Simulation summary

crystal, symmetry, theory, ratio of absorption cross-section to particle volume for a small sphere suspended in water at wavelengths of 400 to 700 nm [μm²/μm³], ratio of absorption cross-section to particle volume for a small sphere suspended in water at wavelengths of 700 to 1350 nm [μm²/μm³]
MgMnRuGa, F-43m, r2SCAN, 17, 5.7
YNiRuB2, I-4m2, r2SCAN, 16, 6.9
BaLa3Se4, P63/mmc, r2SCAN+rVV10, 18, 29
MgCoPd6, P4/mmm, r2SCAN, 16, 3.8
SrCuSn3, Cmcm, r2SCAN, 19, 4.2
TbCo9Si4, I4/mcm, r2SCAN, 17, 5.0
Nb4AuSnB2, P-6m2, r2SCAN, 11, 5.4
Fe12CoGe3, Pm-3m, r2SCAN, 16, 6.1
CaCuSb, P-6m2, r2SCAN, 12, 1.0
YbZnSn, P63mc, r2SCAN, 9.3, 4.6
YPtAl11, C2/m, r2SCAN, 7.8, 1.8
Sr2Al2Si, C2/m, r2SCAN, 17, 6.8
Hf3AgC, Cmcm, r2SCAN, 21, 5.5
Ca2AgGe2Si, Fmmm, r2SCAN, 10, 5.8
Sr3Mg7Ge4, C2/m, r2SCAN, 12, 4.5
LaMg7Ag5, Imm2, r2SCAN, 25, 3.0
BaPrMn2O5, P4/mmm, r2SCAN+U, 2.3, 18
Ra2CaRuO6, Fm-3m, r2SCAN, 15, 4.8
ScMgRu, Cmcm, r2SCAN, 14, 6.0
MgPd2Bi, P4/mmm, r2SCAN, 18, 5.0
Ba2InSbAs, P21/m, r2SCAN+rVV10, 11, 3.8
Y2Ag5Zn12, R-3m, r2SCAN, 19, 3.2
V, Im-3m, r2SCAN, 10, 6.9
Ba3In8Sn3, Immm, r2SCAN, 13, 4.1
SrAgZn2Ge, Imm2, r2SCAN, 17, 7.3
Y3Pd3Ag2, P63/mcm, r2SCAN, 26, 4.9
SrScIr4, F-43m, r2SCAN, 9.4, 2.4
4Ha-NbSe2, -, r2SCAN+rVV10, 7.3, 3.1
YRh4Bi, F-43m, r2SCAN, 15, 2.9
Nb3Mo2, I4/mmm, r2SCAN, 11, 4.1
Ga2Al, P4/mmm, r2SCAN, 6.9, 1.2
LaMg7Ni5, Imm2, r2SCAN, 18, 4.8